Calculated properties

rhombohedral Ta2CoNi3 (No. 166) was studied in PBEsol, where its bulk modulus B equals 257 GPa.